First-principles data

diamond cubic silicon, interstitial Nb (Nb(i)), charge +2, spin 3/2, about Td symmetry by r2SCAN on HSE06 geometries (remark: sensitive to the k-mesh) → total spin population on the Nb atoms 1.07 electrons, total spin population on the Si atoms 1.93 electrons